DFT (r2SCAN) predicts that ordered W₀.₅Mo₀.₅N (Pmm2) has a cell volume per atom of 10.2 Å³ per atom.